CuMoTi6 in Pmmm / HISS / mean density of states in a window of roughly ±0.2 eV centred on E_F 0.921 states/eV per atom
GePt2Si2 in P63/mmc, on the lattice of Pt2SnSi2 / HSE06 hybrid DFT / mean density of states in a window of roughly ±0.2 eV centred on E_F 0.284 states/eV per atom